Calculated properties

Compound & Space group & Theory & Mass density [g/cc] & Formation energy ΔE_cp relative to the most competing phases [meV/atom] & Cohesion energy [eV per atom] \\
\hline
MgZnSi2P4 & P2221 & r²SCAN & 2.82 & 17 & 3.71 \\